First-principles data

## SrCaNCl (space group R3m)
PBEsol results
bulk modulus: 58 GPa

## Sc4SnN2Se (space group P-6m2)
MACE-MPA-0 (machine-learned potential) results
bulk modulus: 112 GPa

## CdHgZnS3 (space group P3m1)
PBEsol results
bulk modulus: 65 GPa

## Al3Ga2PAs4 (space group Imm2)
PBEsol results
bulk modulus: 74 GPa

## Y2CuTe (space group R3m)
PBEsol results
bulk modulus: 65 GPa

## Hf3Rh6Zn2Ga (space group Immm)
PET-MAD-S 1.6 (machine-learned potential) results
bulk modulus: 204 GPa

## HfTaGa (space group Ima2)
MACE-MPA-0 (machine-learned potential) results
bulk modulus: 160 GPa

## SrV2PdS8 (space group P-3)
PBEsol results
bulk modulus: 43 GPa